First-principles data

orthorhombic TaMnIrNi (Pmmm) was studied in r2SCAN, where its energy of formation equals -0.42 eV/atom.

rhombohedral BaSrI₂Cl₂ (R3m) was studied in rev-vdW-DF2, where its energy of formation equals -2.36 eV/atom.

Within RPA@r2SCAN, tetragonal Mo₂IrRh (P4/mmm) is found to have an energy of formation of -0.26 eV/atom.

As measured, SnO2 (P42/mnm) has a formation enthalpy of -577.6 kJ/mol (tetragonal, 298.15 K). rutile SnO2 (P42/mnm) was studied in SCAN+rVV10, where its energy of formation equals -1.94 eV/atom.

cubic LiK₂AlCl₆ (Fm-3m) was studied in LDA, where its energy of formation equals -2.00 eV/atom.

monoclinic InBiS₂ (P2/c) was studied in PET-OMat-S (machine-learned potential), where its energy of formation equals -0.39 eV/atom.

Within PET-OMAD-S+D3(BJ) (machine-learned potential), trigonal Sn₂TiS₂Se₄ (P3m1) is found to have an energy of formation of -0.67 eV/atom.

tetragonal WZnAl₂ (I-4m2) was studied in HSE06 (remark: doubtful: it includes the strain energy of another functional's geometry), where its energy of formation equals -0.12 eV/atom.